First-principles data

crystal	space group	system	theory	remark	result
GaBP2	P3m1	+0.8% biaxial strain in the (10-10) plane	GGA-PBEsol	-	strain energy 1.583 meV/atom; avg. in-plane stress (+ = tension) 2.211 GPa
baddeleyite-type TaNO	-	+1.6% isotropic strain within the (010) plane	r²SCAN+D3(BJ)-ATM+SOC	-	strain energy 8.789 meV/atom; avg. in-plane stress (+ = tension) 8.173 GPa
Sr2AlNbO6	Fm-3m	uniaxial strain ε = +4.5% along [111]	r²SCAN	-	strain energy 21.81 meV/atom; stress along the uniaxial loading direction (positive for tension) 12.95 GPa
BSiPN4	R3	+4.5% biaxial strain in the (10-10) plane, other dimensions held	PET-MAD-S 1.6+D3(BJ) (machine-learned potential)	-	strain energy 69.35 meV/atom; avg. in-plane stress (+ = tension) 19.45 GPa
ScGaAlN3	P3m1	+1% [1-100] uniaxial strain, lateral dimensions fixed	OFR2	-	strain energy 1.307 meV/atom; stress along the uniaxial loading direction (positive for tension) 4.617 GPa
In4AsSb3	Pmm2	-1% isotropic strain within the (001) plane	r²SCAN	-	strain energy 1.402 meV/atom; avg. in-plane stress (+ = tension) -0.676 GPa
SrGeF6	Fm-3m	+2.4% biaxial strain in (111), no Poisson relaxation	r²SCAN+SOC	-	strain energy 7.172 meV/atom; avg. in-plane stress (+ = tension) 2.430 GPa
MgCd2HgSe4	I-42m	+1.2% isotropic strain within the (001) plane	OFR2	-	strain energy 0.899 meV/atom; avg. in-plane stress (+ = tension) 0.464 GPa
Ba2Sn3O8	C2/m	+0.75% isotropic strain within the (001) plane	r²SCAN+D3(BJ)-ATM	-	strain energy 0.743 meV/atom; avg. in-plane stress (+ = tension) 0.977 GPa
BeAg2TiS4	I-42m	-1% uniaxial strain along [100]	GGA-PBEsol	-	strain energy 0.209 meV/atom; stress along the uniaxial loading direction (positive for tension) -0.340 GPa
Pb7Sn3	C2/m	+2% isotropic strain within the (001) plane	r²SCAN	doubtful	strain energy 5.681 meV/atom
BaCa2SeO6	R-3	+2% biaxial strain in the (0001) plane	r²SCAN	-	strain energy 8.229 meV/atom; avg. in-plane stress (+ = tension) 4.463 GPa
MgCd5Te6	C222	+1.5% shear deformation between [010] and [001]	SevenNet-l3i5 (machine-learned potential)	-	strain energy 0.411 meV/atom; tangential stress 0.243 GPa
ZnMoN2	P6_3/mmc	-0.5% isotropic strain within the (0001) plane	AM05	-	strain energy 1.057 meV/atom; avg. in-plane stress (+ = tension) -3.324 GPa
PtAu2	C2/m	uniaxial strain ε = +1.2% along [100]	EAM (force field)	-	strain energy 0.643 meV/atom; stress along the uniaxial loading direction (positive for tension) 0.931 GPa
K2HfTeO6	Fm-3m	+2.4% [001] uniaxial strain, lateral dimensions fixed	r²SCAN-L	-	strain energy 7.382 meV/atom; stress along the uniaxial loading direction (positive for tension) 7.904 GPa